Computed values

DFT-PBEsol gives the (10-10) surface of Ta2PtAl3 in P63/mmc (8.9 Å film) a specific surface energy of 2.21 J/m².